Computed values

| formula | symmetry | case | lab value | theory | remark | specific surface energy [J/m²] |
|---|---|---|---|---|---|---|
| Y6Al2N | Fm-3m | (111) surface, 5.5 Å film | - | HSE | doubtful: it includes the strain energy of another functional's geometry | 1.09 |
| ZrWGe | Pnma | (001) surface, 12.4 Å film | - | vdW-DF3-opt1 | doubtful: it includes the strain energy of another functional's geometry | 2.45 |
| YZnSn2 | P4/nmm | (100) surface, 6.5 Å film | - | GGA-PBEsol | - | 1.07 |
| B2 VRu | Pm-3m | (110) surface, 6.3 Å film | - | HSE | doubtful: it includes the strain energy of another functional's geometry | 2.41 |
| (110)-oriented cubic HfPdZn2 surface | F-43m | 4.4-Å-thick slab | - | MS-PBEl | doubtful: it includes the strain energy of another functional's geometry | 1.42 |
| (100)-oriented tetragonal SrRh2Sn2 surface | I4/mmm | 6.6-Å-thick slab | - | HSE | doubtful: it includes the strain energy of another functional's geometry | 1.17 |
| Sc3Pd2 | P4/mbm | (100) surface, 3.6 Å film | - | DFT-LDA | doubtful: it includes the strain energy of another functional's geometry | 1.65 |
| (100)-oriented orthorhombic La3Cu surface | Imm2 | 5.4-Å-thick slab | - | GGA-PBEsol | - | 0.99 |
| (110)-oriented tetragonal CrMn2Ga surface | P4/mmm | 4.0-Å-thick slab | - | GGA-PBEsol | doubtful | 1.99 |
| (001)-oriented monoclinic ZrSnO4 surface | C2/c | 7.6-Å-thick slab | - | rigid-ion Morse (force field) | - | 1.95 |
| (100)-oriented orthorhombic MoCoP surface | Pnma | 5.7-Å-thick slab | - | HISS | doubtful: it includes the strain energy of another functional's geometry | 3.43 |
| (110)-oriented tetragonal HfTiPdCu surface | P4mm | 9.1-Å-thick slab | - | PET-OMat-S (machine-learned potential) | - | 1.64 |
| (11-20)-oriented trigonal NiAuSnBi surface | P3m1 | 4.2-Å-thick slab | - | GGA-PBEsol | - | 0.73 |
| Pd4Al | P213 | (001) surface, 9.9 Å film | - | r²SCAN | - | 1.70 |
| Ba2AuSe | Pmmn | (001) surface, 9.4 Å film | - | HSEsol | doubtful: it includes the strain energy of another functional's geometry | 0.57 |
| (001)-oriented tetragonal SmScSi surface | I4/mmm | 7.8-Å-thick slab | - | HSE | doubtful: it includes the strain energy of another functional's geometry | 0.35 |
| (010)-oriented orthorhombic Sc2Se3 surface | Fddd | 8.0-Å-thick slab | - | r²SCAN | - | 0.49 |
| SrTeO4 | P2/c | (001) surface, 10.6 Å film | - | HISS+SOC | doubtful: it includes the strain energy of another functional's geometry | 0.70 |
| (111)-oriented bcc Na surface | - | 4.8-Å-thick slab | Na (bcc, Im-3m): mean surface energy = 0.273 J/m² (polycrystal, ultrasonic measurement) | EAM (force field) | - | 0.17 |
| Mn3Co | Fm-3m | (110) surface, 4.0 Å film | - | MEAM (force field) | - | 1.49 |
| (110)-oriented monoclinic YMoN3 surface | P2_1/m | 8.9-Å-thick slab | - | r2SCAN+rVV10 | - | 1.09 |
| (110)-oriented tetragonal InAu2Sb surface | P4/mmm | 5.6-Å-thick slab | - | PET-MAD-S 1.6 (machine-learned potential) | - | 0.45 |
| ZrWSi | Pnma | (100) surface, 10.4 Å film | - | PET-MAD-S 1.6 (machine-learned potential) | - | 3.29 |
| YTaAl | P4/nmm | (100) surface, 10.1 Å film | - | r2SCAN+SOC | doubtful: it includes the strain energy of another functional's geometry | 1.71 |
| (100)-oriented tetragonal SrZn2AlSi surface | I4mm | 6.4-Å-thick slab | - | DFT-LDA | doubtful: it includes the strain energy of another functional's geometry | 1.30 |
| (110)-oriented tetragonal MgY2Sc surface | P4mm | 9.9-Å-thick slab | - | r2SCAN+D3(BJ)-ATM | - | 1.13 |
| (001)-oriented monoclinic GaTaO4 surface | C2/m | 12.8-Å-thick slab | - | SOGGA | - | 0.54 |
| (100)-oriented tetragonal WMoCr surface | P4/nmm | 9.1-Å-thick slab | - | GGA-PBEsol | - | 3.65 |
| (0001)-oriented trigonal SrAg2S2 surface | P-3m1 | 13.8-Å-thick slab | - | HSE | - | 0.29 |
| K3BiO4 | P-1 | (100) surface, 12.1 Å film | - | GGA-PBEsol | - | 0.39 |
| (010)-oriented monoclinic Zn4SSe3 surface | Cm | 7.9-Å-thick slab | - | HSE | - | 0.37 |
| (100)-oriented tetragonal Cs2NiCl5 surface | I4mm | 7.2-Å-thick slab | - | HSE | - | 0.10 |